r2SCAN on HSE06 geometries gives the As–Mg complex (As_{N}–Mg_{Ga}) in GaN (charge 0, spin 1/2, about C3v symmetry, nucleus: Mg with 4 N at 1.99 to 2.46 Å and 1 As at 2.52 Å, part of the defect, 2.52 Å from the atom with the most spin) (remark: the isotropic part lacks core polarization) an isotropic part of the ²⁵Mg hyperfine tensor of 4.38 MHz and a b(²⁵Mg) = (A∥ − a)/2 of -1.52 MHz.
HSE06 on r2SCAN geometries predicts that an O atom (bonded to 3 In and 1 Ga; 3.21 Å from the defect) at an O vacancy holding one H (charge +1; as H on metal; the missing O was bonded to 1 In, 1 Ga and 1 Zn; nearest metals Ga at 1.8 Å, Zn at 2.0 Å, In at 2.2 Å, In at 3.3 Å and In at 3.7 Å) in amorphous indium gallium zinc oxide with an atomic ratio of In:Ga:Zn = 10:1:1 (remark: such values missed their lab check; a learned potential made the glass; the structure isn't a minimum in HSE06) has a C_Q (e²qQ/h) of ¹⁷O of 3.11 MHz.
HSE06 gives interstitial H atom in a stack of amorphous HfO2 and amorphous SiO2 contacted on both sides by TiN(001) electrodes, with 1.7 additional O atoms per square nanometre (4.0 Å from the electrode's outer plane at interface 1 (with the amorphous HfO2), in the amorphous HfO2, 8.6×10¹³ per cm²) (remark: one site in one model; includes a wider rearrangement of the stack; only one void was searched; not checked against measurements) a formation energy with the electron reservoir at the electrode Fermi level and H2 molecules as the atomic reservoir of 0.00 eV.
ωB97X-D3(BJ) predicts that the gas-phase ligand exchange Hf(N(CH3)2)4 + SiH(CH3)3 → HfH(N(CH3)2)3 + Si(CH3)3(N(CH3)2) has a new Hf–H bond length in the first product of 1.90 angstrom, a Mayer bond order between the newly bonded Hf and H atoms in the first product of 0.98, a partial atomic charge (Hirshfeld) on Hf in product 1 of 0.61 e, a r(Si–N) for the bond formed in the second product of 1.74 angstrom, a Si-N Mayer BO (bond formed, product 2) of 1.07 and a Hirshfeld charge at the Si center of the second product of 0.41 e.
HSE06//r2SCAN+rVV10 predicts that the removal of one surface atom as AlBr3(g) on AlN(0001) with 75% of the surface Al atoms terminated by OH and 25% by H2O, after replacement of 9.0 OH/nm² with Br (1.00 nm^2 surface supercell) (remark: not checked against measurements; a rebuilt layer, which a real surface needn't reach; an upper bound; the polar slab has an unscreened field; the starting surface has a lower form) has a lowest removal energy found among the sites, with any ligands supplied by the surface of 2.08 eV.
scalar-relativistic MP2 gives a neutral Re atom interacting with a neutral Tl atom in vacuum (lowest-lying state found, classical elastic scattering, repulsive part of the interaction, vs. relative kinetic energy) (remark: not checked against measurements; less sure, as one determinant describes the pair poorly) a momentum-transfer cross section at 100 eV of 5.97 Å² and a momentum-transfer cross section at 300 eV of 3.89 Å².
rev-vdW-DF2 gives the surface reaction W(CH3)Br4* + H* ⟶ WBr4* + CH4* on the W(110) slab (remark: this method missed its lab check; the barrier may be far too high, as the path may not begin at the reactant's lowest pose; the path's real top is probably higher; only an estimate, as no saddle converged) a reaction barrier referenced to the separately adsorbed reactants of 0.74 eV.
rev-vdW-DF2//r2SCAN+rVV10 predicts that the etch step (*Si)2(*SiCl)SiCl + Cl(g) → (*Si)2SiCl2 + *SiCl• (Cl• breaking the Si-Si dimer bond; biaxially strained by -2%) on mono-Cl-terminated Si(100)-(2×1) (one Cl bonded to each dimer atom) (1.14 nm^2 surface supercell) (remark: r2SCAN+rVV10 missed its lab check on barriers; a barrierless path may exist; semilocal DFT tends to lower or remove radicals' barriers; the saddle may be that of another motion; without the halogen atom's spin-orbit coupling) has a TS energy relative to separated reactants of -0.38 eV.
r2SCAN predicts that a single interstitial Co atom in a-LaAlO3 (q = +2, midgap Fermi level, mean over the most stable site in each supercell) (remark: not checked against measurements; a learned potential made the glass) has a formation energy in the Co-rich limit (bulk Co reference) of 0.92 eV and a solution energy referenced to the isolated Co atom of -3.71 eV.
r2SCAN predicts that Sr-doped antipolar orthorhombic Pbca Hf0.5Zr0.5O2 with 3.12% Sr on the cation sites and 1.56% charge-compensating O vacancies on the O sites (coherent with the (111) plane of the polar phase at -2% biaxial strain, in its own most stable orientation, one SQS supercell (Zr16Hf15SrO63)) (remark: not checked against measurements) has a relative energy (polar Pca2_1 film = 0) of -22.0 meV per formula unit.
HSE06 band edges on the r2SCAN+rVV10 line-up gives a shorted capacitor of monoclinic (P21/c) HfO2 (001) between Ta-ended TaN(111) electrodes (8 cation planes thick, clamped to the polar phase's lattice, twofold axis a along the polar phase's long axis, rock-salt TaN strained to fit the film, abrupt single-domain model) (remark: this method missed its lab check) an n-type Schottky barrier height Φ_Bn (mean of the two interfaces) of 1.08 eV and an E_F − E_VBM (mean of both interfaces) of 4.67 eV.
r2SCAN+rVV10 gives a cluster of 2 Mn atoms on a single layer of 1T-HfS2 (lowest in energy among the heaped or upright isomers) a shortest Mn-Mn bond length in the cluster of 2.59 angstrom, a shortest adsorbate–S(surface) distance of 2.30 angstrom, a net Bader charge of the cluster of 1.11 e, a net spin magnetization of the cluster by Hirshfeld partitioning of 1.1 Bohr magnetons and a cluster/support interaction energy with the isolated cluster kept at its adsorbed geometry (positive for attraction) of 2.89 eV.
r2SCAN+rVV10 gives polar orthorhombic (Pca21) ZrO2 with La on 6.25% of the cation sites and compensating vacancies on 1.56% of the O sites ((111) film at +1% biaxial strain, one quasi-random Zr30La2O63 cell) a mean q_B(Zr) of 2.69 e.
ωB97X-D3(BJ) gives the transition state for gas-phase ligand exchange between AlH2(CH3) and SiH4 to give AlH3 and SiH3CH3 (singlet PES) an absolute value of the imaginary frequency of 399 1/cm, an Al···Si separation in the additional bonding contact between the reactants of 2.61 angstrom, a Mayer bond order for the additional inter-reactant Al-Si bond of 0.33 and a Hirshfeld charge of the first reactant fragment of 0.02 e.
LC-ωPBE-D3(BJ)/SMD//B3LYP-D4 predicts that the aqueous cleavage of the Ti-O bond of Ti(OSiH3)2(OH)-OSiH3 (a cluster model of a silicate of Ti) by HF with H3O⁺ (3 further explicit waters, etchant at 1 mol/L, its parts already together, a path on which the metal first binds the new group) (remark: this method missed its lab check; includes the metal's uptake of water; the metal may hold too few waters; forms with a further bridge, which can be much lower, were left out) has a Gibbs free energy of the reactant complex relative to the separated reactants at 25 °C of -4.7 kJ/mol, a Gibbs free energy difference ΔG at 25 °C of transition state 1 (Ti-F formation accompanied by H transfer) with respect to the sum of the isolated reactants of 16.7 kJ/mol, a G(first intermediate) − G(separated reactants) at 25 °C (intermediate with the bond intact and a new non-water group on the metal) of -17.9 kJ/mol, a free energy of intermediate 2, with the bond unbroken and a new non-aqua ligand on the metal centre, relative to the isolated reactants at 25 °C of -29.1 kJ/mol, a G(TS3, Ti-O breaking) − ΣG(isolated reactants) at 25 °C of 7.1 kJ/mol and a G(product complex) − G(separated reactants) at 25 °C of -28.6 kJ/mol.
r2SCAN predicts that an O atom (bonded to 3 Ga; 3.52 Å from the defect) at interstitial H (charge +1; as a hydroxyl; nearest metals Ga at 2.3 Å, Ga at 2.4 Å, Zn at 2.5 Å, Zn at 2.9 Å and Ga at 3.1 Å) in amorphous indium gallium zinc oxide with an atomic ratio of In:Ga:Zn = 1:3:2 (remark: such values missed their lab check; a learned potential made the glass; includes a lasting rearrangement of the glass; the sign means little, as η is near 1) has a C_Q (e²qQ/h) of ¹⁷O of 4.17 MHz and a quadrupole asymmetry parameter η of 0.97.